Calculated properties

At the DFT-PBE level, a neutral Zn vacancy in wurtzite ZnS (space group P63mc) (36-atom cell) (remark: doubtful: the moment doesn't fit the electron count, so bands are partly filled on this k-mesh) shows a net spin magnetization integrated over the cell of 1.248 μB and a largest on-site spin moment of 0.153 μB.
At the DFT (r2SCAN) level, the point defect Cl_O (site 2 of 2) in rhombohedral SbNiO₃ (space group No. 146) (1 in 24) shows a net spin magnetization integrated over the cell of 1 μB and a largest on-site spin moment of 1.618 μB.
At the vdW-DF-cx level, the neutral point defect V_Al (site 4 of 4) in kyanite (Al₂SiO₅) (32-atom cell) shows a net spin magnetization integrated over the cell of 3 μB and a largest on-site spin moment of 0.564 μB.
At the DFT (LDA) level, C substituting for N (site 6 of 8) in GeSi5N8 (space group Pm) (1 in 16) shows a net spin magnetization integrated over the cell of 1 μB and a largest on-site spin moment of 0.699 μB.